DFT results

## O vacancy with 2 added H atoms near the amorphous Al$_2$O$_3$/bixbyite In$_2$O$_3$(001) interface, 2.4 Å from interface 1, on the bixbyite In$_2$O$_3$ side
HISS results
remark: one site in one model; a metastable level in HSE06; the passivant doesn't stay bonded at the defect; its depth differs with its charge; the same calculation in HSE06 missed its lab check
ε(+3/+2) − E$_{VBM}$ of bixbyite In$_2$O$_3$: 1.88 eV